Within rev-vdW-DF2, the surface step CH2C(C)C(CH)CH2* + O* → CH2C(C)C(C)CH2* + OH* on the (10-15) face of ruthenium is found to have a carbon-hydrogen distance in the activated complex (bond being broken) of 1.45 Å, a length of the forming H-O bond in the transition state of 1.31 Å, a rigid-slab imaginary frequency at the first-order saddle point, given as a positive number of 1670 cm⁻¹, a q_Bader(ads) at the TS of -1.88 e and a ZPE correction to E_a,fwd of -0.14 eV.